- Mo2W2Ta3 (space group P-1, #2): vdW-DF-cx theoretical Eg 0.00 eV
- Pb4SeTe2S (space group Cmmm, #65): B1WC theoretical Eg 0.66 eV
- Al4GaIn3Sb7As (space group Pm, #6): GW (G0W0@r2SCAN) theoretical Eg 0.77 eV
- Zr2N2BrI (space group Pmm2, #25): HSE06+D3 theoretical Eg 2.33 eV
- Au5Ag6Ga (space group Immm): HSE06 theoretical Eg 0.00 eV
- In2SrBa2As4 (space group C2/m, #12): HSE06 theoretical Eg 0.60 eV
- CsVMo2O8 (space group P-3m1), (10-10) surface, 4.9 Å film: HSE06 theoretical Eg 2.13 eV
- EuGa4 (space group I4/mmm): HISS theoretical Eg 0.00 eV